Task: estimate the r²SCAN result for orthorhombic Mn4Pd6Hg5B4 [Immm].
Answer: formation energy per atom -0.30 eV per atom

Q: What does r²SCAN give for orthorhombic Cs2As3 [Fmmm]?
A: The formation energy per atom is -0.59 eV per atom.

Task: estimate the r²SCAN result for orthorhombic PbTi2O5 [Ima2].
Answer: formation energy per atom -2.76 eV per atom

Q: What does r²SCAN give for a (211)-oriented cubic TaIr surface [Pm-3m]?
A: The WF is 4.10 eV.

Task: estimate the r2SCAN, harmonic result for hexagonal SrSb [P6_3/mmc].
Answer: r2SCAN frequency of the lowest optical mode at Γ (negative values denote imaginary frequencies) -128 1/cm, max. phonon frequency at q = 0 (r2SCAN, without NAC) 136 1/cm, minimum r2SCAN phonon frequency at cell-doubling zone-boundary points (negative if imaginary) -133 1/cm, softest unstable phonon frequency calculated with the r2SCAN functional (negative, or 0 if there is none) -133 1/cm and r²SCAN maximum phonon frequency ω_max 141 1/cm

Q: What does r²SCAN give for hexagonal K2LaIO6 [P6_3/mmc]?
A: The total magnetic moment per atom is 0.00 Bohr magnetons per atom.

Q: What does r²SCAN give for tetragonal Co3MnN4 [I-42m]?
A: The maximum magnetic moment on an individual atom is 1.58 μ_B, the saturation magnetic polarisation J_s is 0.05 T and the absolute spin polarisation at the Fermi level is 7 %.

Task: estimate the r²SCAN result for tetragonal Sr2PuRuO6 [I4/m].
Answer: calculated electronic band gap 0.15 eV